{"compound": "ZrHfO4", "space_group": "Pc", "system": "defect pair of an interstitial H atom and W at the Hf position, ordered alloy, ground-state structure in each charge state", "method": "DFT-HSE06", "remark": "not checked against measurements", "defect relaxation volume in charge state -1 at E_F = E_VBM [Å3]": 3.1, "relaxation volume for q = -1, E_F at the CBM [Å3]": 1.3}
{"compound": "bcc Ta", "system": "Fe substitutional", "method": "DFT-PBEsol", "remark": "this method missed its lab check", "V_rel [Å3]": -7.8, "formation energy sensitivity to equibiaxial tensile strain in the (110) plane, ∂E_form/∂ε [meV/%]": 97, "∂E_form/∂ε for [100] uniaxial loading with free lateral relaxation, tensile strain positive [meV/%]": 27}
{"compound": "ZnO", "system": "Zn vacancy defect, lowest-energy structure taken separately for each charge", "method": "HSEsol", "remark": "not checked against measurements", "defect relaxation volume in charge state -2 at E_F = E_VBM [Å3]": 1.5, "relaxation volume for q = -2, E_F at the CBM [Å3]": -3.2, "biaxial strain coefficient of the formation energy ((001) plane, tensile strain positive) in charge state -2, Fermi energy at the valence-band maximum [meV/%]": -22, "formation energy strain slope, uniaxial tension ∥ [100], q = -2, E_F − E_VBM = 0 [meV/%]": -6}
{"compound": "polar orthorhombic HfO2", "space_group": "Pca21", "system": "Sr at the Hf position, lowest-energy structure taken separately for each charge", "method": "DFT-HSE06", "remark": "not checked against measurements", "relaxation volume in charge state 0 [Å3]": 14.8, "rate of change of formation energy with (001) in-plane biaxial tensile strain at charge 0 [meV/%]": -206, "∂E_form/∂ε for [100] uniaxial loading with free lateral relaxation, tensile strain positive, charge 0 [meV/%]": -81}
{"compound": "ZrN", "space_group": "Fm-3m", "system": "V_Zr–H complex, H at a site neighboring 1 N", "method": "DFT-r2SCAN", "remark": "rough, from a coarse k-mesh", "V_rel [Å3]": -1.9}
{"compound": "cubic BN", "system": "Co at the B position, lowest-energy structure taken separately for each charge", "method": "DFT-HSE06", "remark": "not checked against measurements", "defect relaxation volume in charge state +1 at E_F = E_VBM [Å3]": 7.6, "relaxation volume for q = +1, E_F at the CBM [Å3]": 8.1, "(dE_f/dε_∥)_min over orientations, (001) biaxial strain, tension positive, q = +1, E_F = E_VBM [meV/%]": -350, "upper bound over defect orientations of the formation energy change per unit tensile biaxial strain in the (001) plane, charge +1, Fermi level at VBM [meV/%]": -272, "minimum ∂E_form/∂ε over orientations, uniaxial tension along [110] with lateral relaxation, charge state +1, Fermi level at E_v [meV/%]": -233, "max. dE_f/dε over orientations (uniaxial stress ∥ [110], tensile ε > 0, q = +1, E_F = E_VBM) [meV/%]": -120}
{"compound": "4H-SiC", "system": "defect pair of a C vacancy defect and O at the C position, lowest-energy structure taken separately for each charge", "method": "DD-r²SCAN", "remark": "not checked against measurements", "defect relaxation volume in charge state +1 at E_F = E_VBM [Å3]": -2.3, "relaxation volume for q = +1, E_F at the CBM [Å3]": -1.8, "biaxial strain coefficient of the formation energy ((001) plane, tensile strain positive) in charge state +1, Fermi energy at the valence-band maximum [meV/%]": 272, "minimum ∂E_form/∂ε over orientations, uniaxial tension along [100] with lateral relaxation, charge state +1, Fermi level at E_v [meV/%]": -17, "max. dE_f/dε over orientations (uniaxial stress ∥ [100], tensile ε > 0, q = +1, E_F = E_VBM) [meV/%]": 171}
{"compound": "GaN", "system": "defect pair of a N self-interstitial and B at the Ga position, lowest-energy structure taken separately for each charge", "method": "DFT-r2SCAN", "remark": "not checked against measurements", "defect relaxation volume in charge state +1 at E_F = E_VBM [Å3]": 0.1, "relaxation volume for q = +1, E_F at the CBM [Å3]": 5.8, "biaxial strain coefficient of the formation energy ((001) plane, tensile strain positive) in charge state +1, Fermi energy at the valence-band maximum [meV/%]": -93, "minimum ∂E_form/∂ε over orientations, uniaxial tension along [100] with lateral relaxation, charge state +1, Fermi level at E_v [meV/%]": -76, "max. dE_f/dε over orientations (uniaxial stress ∥ [100], tensile ε > 0, q = +1, E_F = E_VBM) [meV/%]": 58}